## Mg3NiIn3Ge2 in P31m, No. 157
DFT (LDA) results
mean density of states in a window of roughly ±0.4 eV centred on E_F: 0.338 states/eV per atom